{"compound": "BaZn2Al5(100)", "space_group": "Immm", "system": "4.2 Å thick film", "method": "GAM", "remark": "doubtful: it includes the strain energy of another functional's geometry", "γ_surf [J m⁻²]": 0.91}
{"compound": "LaZnGa3(001)", "space_group": "P21/m", "system": "11.4 Å thick film", "method": "HSE06 hybrid DFT", "remark": "doubtful: it includes the strain energy of another functional's geometry", "γ_surf [J m⁻²]": 0.92}
{"compound": "Sc5GaN6(010)", "space_group": "C2/m", "system": "4.7 Å thick film", "method": "MACE-MPA-0 (machine-learned potential)", "γ_surf [J m⁻²]": 2.72}
{"compound": "SrMnSb2(100)", "space_group": "P4/nmm", "system": "4.4 Å thick film", "method": "SCAN+rVV10", "remark": "not the ground state; doubtful: it includes the strain energy of another functional's geometry", "γ_surf [J m⁻²]": 0.70}
{"compound": "ZnAs2(001)", "space_group": "P43212", "system": "9.7 Å thick film", "method": "MS0", "remark": "doubtful: it includes the strain energy of another functional's geometry", "γ_surf [J m⁻²]": 0.41}
{"compound": "CuVO3", "space_group": "Cm", "system": "(010) surface, 9.4 Å film", "method": "SevenNet-l3i5 (machine-learned potential)", "γ_surf [J m⁻²]": 0.60}
{"compound": "Sc6PAs5", "space_group": "C2/m", "system": "(010) surface, 17.1 Å film", "method": "HSE06 hybrid DFT", "remark": "doubtful: it includes the strain energy of another functional's geometry", "γ_surf [J m⁻²]": 1.45}
{"compound": "Mg2CdZnO4", "space_group": "P3m1", "system": "(11-20) surface, 5.0 Å film", "method": "DFT-LDA", "remark": "doubtful: it includes the strain energy of another functional's geometry", "γ_surf [J m⁻²]": 1.31}
{"compound": "Pd4BiAs3(010)", "space_group": "Imm2", "system": "12.0 Å thick film", "method": "r2SCAN+SOC", "remark": "doubtful: it includes the strain energy of another functional's geometry", "γ_surf [J m⁻²]": 1.05}
{"compound": "CaPtAl(100)", "space_group": "P4/nmm", "system": "10.5 Å thick film", "method": "AM05", "remark": "doubtful: it includes the strain energy of another functional's geometry", "γ_surf [J m⁻²]": 1.23}
{"compound": "Ag8Cu(001)", "space_group": "P-1", "system": "6.1 Å thick film", "method": "PET-MAD-S 1.6 (machine-learned potential)", "γ_surf [J m⁻²]": 1.13}
{"compound": "TiSe2", "space_group": "Fd-3m", "system": "(001) surface, 5.0 Å film", "method": "r2SCAN meta-GGA", "γ_surf [J m⁻²]": 0.36}